Calculated properties

compound  case  functional  remark  surface density of contacts between the film's Hf and the electrode's Ru [per nm²]  shortest Hf(film)–Ru(electrode) distance [angstrom]  average contact length d_avg from hafnium in the film to ruthenium in the electrode [angstrom]
short-circuited Ru(0001)/Hf0.5Zr0.5O2(111)/Ru(0001) capacitor with a polar Pca2_1 film  10 cation planes thick, ordered alloy, hcp Ru strained to fit the film, abrupt single-domain model, polarization counted from cubic fluorite, at the interface that the polarization points away from  r2SCAN+rVV10  not checked against measurements  15.5  3.00  3.43